First-principles data

PBE+U gives orthorhombic Sn3CoEu (space group Cmmm) a net magnetization of 1.44 μ_B/atom.